Formula, Symmetry, System, Theory, Remark, Result
(101) face of α-cristobalite SiO2 carrying 4.9 NH2 per nm², -, "etch step (*O)2SiF2 + HF(g) + NH3(g) → (*O)SiF3 + *OH + NH3(g) (HF breaking the Si-O back bond, with NH3 as the proton's relay; once the site has reacted with 1 HF), 1.63 nm² supercell", r2SCAN+rVV10, "the saddle covers only part of the step; the surface is metastable, as it has a lower form; so low a frequency is only rough", TS imaginary frequency (lower bound) 132 cm⁻¹
Si vacancy (V_Si) near the Al2O3/4H-SiC(0001) interface, -, "interface 1: Al2O3 on the (0001) Si-polar face of 4H-SiC, site 3.3 Å into the 4H-SiC, 4 C neighbours", HISS, one site in one model; one charge is only metastable; the same calculation in HSE06 missed its lab check, -3/-4 CTL referenced to the 4H-SiC VBM 3.76 eV
amorphous indium-gallium oxide (3:1 In:Ga), -, "O atom (bonded to 3 In; 3.21 Å from the defect) at interstitial H (charge -1; as H on metal; nearest metals Ga at 1.6 Å, Ga at 2.9 Å, In at 2.9 Å, In at 3.0 Å and Ga at 3.2 Å)", r²SCAN, "not checked against measurements; a learned potential made the glass; usually not the lowest form at this charge; without the cell's charged background, about 0.2 eV higher per unit of positive charge; with the core hole its sign may differ", initial-state contribution to the O 1s binding energy shift from the average over O atoms in the defect-free film -0.44 eV; initial-state O 1s core-level binding energy shift relative to the same atom in the defect-free structure 0.00 eV
Mo3Si (trimolybdenum silicide), Pm-3n, Ge(i), RPBE on r2SCAN geometries, not checked against measurements, heat of solution of Ge from bulk germanium 6.07 eV
polar orthorhombic (Pca21) Hf0.5Zr0.5O2 with Ba on 3.12% of the cation sites and compensating vacancies on 1.56% of the O sites, -, "Zr16Hf15BaO63 SQS (one configuration), (001) film strained biaxially by +1%, collective polarization reversal, o-t-o path", GGA-PBEsol, not checked against measurements; the tetragonal structure is distorted, energy difference between the reversed and initial states at fixed dopant positions 40.4 meV per formula unit; P_s along c (ΔP/2) 45.3 μC/cm²
amorphous In-Ga-Zn-O (In:Ga:Zn = 1:3:2), -, "Zn atom (with a share of the trapped electrons; neighbours O at 1.98, 2.02 and 2.10 Å; nearest metal Ga at 2.47 Å; 1.61 Å from the defect) at an O vacancy with one H 3.9 Å away (charge -1; as H on metal; the missing O was bonded to 1 Ga and 3 Zn; the metals nearest to the vacant site are Ga at 1.6 Å, Zn at 1.6 Å, Ga at 2.0 Å, Ga at 3.2 Å and Ga at 3.3 Å)", r²SCAN, "not checked against measurements; a learned potential made the glass; it may ionize in a larger cell; metals trap two of the electrons, and in HSE06 such forms are almost never as stable as charge +1; without the cell's charged background, about 0.2 eV higher per unit of positive charge; with the core hole its sign may differ", initial-state contribution to the Zn 1s binding energy shift from the average over Zn atoms in the defect-free film 0.20 eV; initial-state Zn 1s core-level binding energy shift relative to the same atom in the defect-free structure 0.72 eV
CHOH adsorbed on (211)-oriented iridium after prior adsorption of 1.6 C₅H₅ groups per nm², -, 1.82 nm² surface supercell, RPBE//rev-vdW-DF2, the same calculation in rev-vdW-DF2 missed its lab check on clean surfaces, "energy of formation from CH4(g), H2O(g) and H2(g) 1.13 eV"
polar orthorhombic (Pca21) Hf0.5Zr0.5O2 with Lu on 6.25% of the cation sites and compensating vacancies on 1.56% of the O sites, -, "(111) epitaxial film, biaxial strain of +2%, alloy modelled by one Hf15Zr15Lu2O63 SQS, spatially uniform switching by oxygen transit through the metal planes, via Pbcm", r2SCAN+rVV10, not checked against measurements, polarization switching barrier 163.9 meV per formula unit; energy difference between the reversed and initial states at fixed dopant positions -3.3 meV per formula unit; P_s along c (ΔP/2) 69.6 μC/cm²; out-of-plane P_s 39.6 μC/cm²
amorphous indium-gallium oxide (2:1 In:Ga), -, "O atom (bonded to 2 In and 1 Ga at 1.84 to 2.08 Å), pristine, quenched model 6", r2SCAN with semicore states, such values missed their lab check; a learned potential made the glass, C_Q(¹⁷O) 5.19 MHz
substitutional Rh at a site 4.4 Å below the Ru(10-11) surface, -, -, BEEF-vdW on rescaled rev-vdW-DF2 geometries, the same calculation in rev-vdW-DF2 missed its lab check on pure metals, substitution energy of Rh for Ru relative to bulk Rh and bulk Ru -0.01 eV
monoclinic zirconium dioxide, P2_1/c, "Zn(Zr), charge -1, spin 1/2, about C1 symmetry, nucleus: Zr with 7 O at 2.06 to 2.28 Å, 2.13 Å from the atom with the most spin", HSE, this charge is never the stable one, C_Q(⁹¹Zr) 20.5 MHz; asymmetry parameter of the electric-field-gradient (EFG) tensor 0.84; spin density integrated over the atom's Voronoi cell -0.009 electrons; N_s↑ − N_s↓ in the atom's PAW sphere -0.002 electrons; p-orbital spin population in the atom's PAW sphere -0.001 electrons; N_d↑ − N_d↓ in the atom's PAW sphere -0.008 electrons
V_O + 2 H near the a-La2O3/a-SiO2 interface, -, 6.0 angstroms inside the SiO2 (amorphous) from interface 1, HSE, one site in one model; the passivant doesn't stay bonded at the defect; the defect moves or rebonds away from this site; its rebonding leaves an atom further out short of a bond; this method missed its lab check, "a_iso (29Si, atom with the most spin, q = +3) -1543.9 MHz"